Within PBEsol, the band of the O-H stretch of hydrogen-bonded OH bonded to Si (2 modes per cell) at the reacting site before the step Hf-O-H* + SiH(NMe2)3 → Hf-O-SiH(NMe2)2* + HNMe2 (earlier: HfCl4 binds at O-H and loses Cl as HCl, then H2O replaces the grafted group's Cl with OH, releasing HCl (three times)) on hydroxylated α-cristobalite SiO2(101) (single silanols, 4.9 OH/nm²) (lateral cell size 1.6 nm²) (remark: such values missed their lab check in r2SCAN+rVV10) is found to have a harmonic wavenumber (intensity-weighted mean) of 3069 cm-1.
Within HSE06 at r2SCAN's lattice, Ge on C's site next to interstitial C in C in Fd-3m (charge -1, Cs symmetry, local vibrational mode: the 2nd highest of 5 found about its light atoms) (remark: the defect has a further local mode, which wasn't calculated) is found to have a harmonic wavenumber of 1648 cm-1.
Within PBEsol, interstitial F next to interstitial O in diamond-cubic Ge in Fd-3m (at the measured lattice, charge +1, Cs symmetry, local vibrational mode: the highest of 4, an asymmetric Ge-O-Ge stretch) is found to have a harmonic wavenumber (64-site cell, one k-point) of 703 cm-1.
Within r2SCAN+rVV10, the band of the umbrella of CH3 bonded to O (one mode per cell) at the reacting site before the step OMe* → O* + CH3* (earlier: OMe is adsorbed alone) on clean (111) surface of rhodium (lateral cell size 1.0 nm²) (remark: such values missed their lab check in r2SCAN+rVV10) is found to have a harmonic wavenumber of 1439 cm-1 and a harmonic wavenumber with D in place of H of 1083 cm-1.
Within RPBE at r2SCAN's lattice, Al on Zn's site next to Na on Zn's site in wurtzite ZnO in P63mc (charge 0, C1 symmetry, local vibrational mode: the highest of 7, mainly a stretch of O-Al) (remark: its lab check passed, but had no case like this) is found to have a harmonic wavenumber of 764 cm-1.
Within PBEsol, the band of the Si-N stretch of NH2 bonded to Si (mixed with the motion of the slab's own bonds; 5 modes per cell) at the reacting site before the step N-H* + Hf(NMe2)4 → N-Hf(NMe2)3* + HNMe2 on β-Si3N4(0001) with NH2 and NH coverages of 6.0 and 6.0 nm⁻² (lateral cell size 1.5 nm²) (remark: such values missed their lab check in r2SCAN+rVV10) is found to have a harmonic wavenumber (intensity-weighted mean) of 824 cm-1.
The band of the antisymmetric Mo-Cl stretch of Cl bonded to Mo (mixed with the motion of the slab's own bonds; 2 modes per cell) at the reacting site after the step Si-H* + MoOCl4 → Si-MoOCl3* + HCl on dimerized Si(100) slab (2×1 reconstruction, one terminal H per dimer atom) (lateral cell size 1.2 nm²) was studied in PBEsol (remark: the product may have lower forms; less sure, as it couples to atoms that were held), where its harmonic wavenumber (intensity-weighted mean) equals 376 cm-1.
The band of the Ga-O stretch of OH bonded to Ga (mixed with the Sn-O stretch of O bonded to Ga, In and Sn; Ga-O stretch of O bonded to Ga, In and Sn; 2 modes per cell) at the reacting site after the step O-SnMe3* + H2O → O-SnMe2(OH)* + CH4 (earlier: SnMe4 binds at O-H and loses Me as CH4) on amorphous InGaZnO4 slab bearing 6.9 OH per square nanometer of surface (lateral cell size 1.2 nm²) was studied in PBEsol (remark: such values missed their lab check in r2SCAN+rVV10; one small patch, and a learned potential made the glass; another conformer than in r2SCAN+rVV10; the product may have lower forms), where its harmonic wavenumber (intensity-weighted mean) equals 635 cm-1.